When CoGe2 (Cmce, no. 64) is calculated with DFT (PBEsol), the E_f is -0.22 eV atom⁻¹.
When TaNiN2 (P-6m2, no. 187) is calculated with DFT (PBE), the net spin moment is 0.18 Bohr magnetons per atom.